DFT results

Formula  Space group  Functional  Result
Ca3 Cu2 In7  R-3m, #166  r2SCAN  interband ε2 (0.5 eV) 83; interband ε2 (0.75 eV) 50; interband ε2 (1 eV) 43; interband ε2 (1.25 eV) 31; interband ε2 (1.5 eV) 24; interband ε2 (2 eV) 19
Ba7 Bi1 O2 Sb2  I4/mmm, #139  r2SCAN+rVV10  interband ε2 (3 eV) 9.0; interband ε2 (5 eV) 5.4
Zr2Se2S  C2/c  r2SCAN  interband ε2 (3 eV) 8.1; interband ε2 (5 eV) 7.0
O4 P1 Sn2  C2, #5  r2SCAN+rVV10  interband ε2 (3 eV) 0.42; interband ε2 (5 eV) 1.5
Nb5 Ta2 Ti2  P-1, #2  r2SCAN  interband ε2 (3 eV) 17; interband ε2 (5 eV) 16
Bi2 Ga2 Sn1  P4/mbm, #127  r2SCAN+rVV10  interband ε2 (0.5 eV) 132; interband ε2 (0.75 eV) 97; interband ε2 (1 eV) 89; interband ε2 (1.25 eV) 71; interband ε2 (1.5 eV) 46; interband ε2 (2 eV) 28
Al1 Mo1 Zn2  P4/mmm, #123  r2SCAN  interband ε2 (0.5 eV) 26; interband ε2 (0.75 eV) 36; interband ε2 (1 eV) 19; interband ε2 (1.25 eV) 13; interband ε2 (1.5 eV) 12; interband ε2 (2 eV) 12
La3 Se4  I-43d, #220  r2SCAN+rVV10  interband ε2 (3 eV) 6.7; interband ε2 (5 eV) 11